DFT results

Nb2CCl2 MXene(0001) (P-3m1) by r2SCAN+rVV10 => surface energy per unit area 0.16 J/m2
Na3Ta7N12(001) (C2/m) by DFT (r2SCAN) => surface energy per unit area 0.95 J/m2
NaAlGeO4(301) (I-4) by DFT (r2SCAN) (remark: may be polar) => surface energy per unit area 1.28 J/m2
NbAg (P4/nmm), (103) surface by DFT (r2SCAN) => surface energy per unit area 1.65 J/m2
spinel magnesium indium oxide(100) by DFT (r2SCAN) (remark: may be polar) => surface energy per unit area 1.75 J/m2
SrLaMgSbO6 (Pc), (110) surface by DFT (r2SCAN) (remark: may be polar) => surface energy per unit area 1.51 J/m2
SmCuPb (P63mc), (20-23) surface by DFT (r2SCAN) => surface energy per unit area 1.19 J/m2
KHf4Nb2N9(001) (C2/m) by DFT (r2SCAN) => surface energy per unit area 0.29 J/m2
Rb2Sc6Te9(0001) (P63/mcm) by r2SCAN+rVV10 => surface energy per unit area 0.33 J/m2
Ru2TiGe (Fm-3m), (110) surface by DFT (r2SCAN) => surface energy per unit area 2.42 J/m2
RbNa2BiTe3(201) (P213) by r2SCAN+rVV10 => surface energy per unit area 0.37 J/m2
AgCdBeAlS4 (I-4), (102) surface by r2SCAN+rVV10 => surface energy per unit area 0.71 J/m2
La2NiGa2(150) (Cmcm), NSP calculation by DFT (r2SCAN) => surface energy per unit area 0.93 J/m2
Sr (Fm-3m), (110) surface by r2SCAN+rVV10 => surface energy per unit area 0.53 J/m2
TaNi5PdTe2(100) (C2/m), NSP calculation by DFT (r2SCAN) => surface energy per unit area 0.27 J/m2
Mn2TiSi(111) (Fm-3m) by DFT (r2SCAN) => surface energy per unit area 2.17 J/m2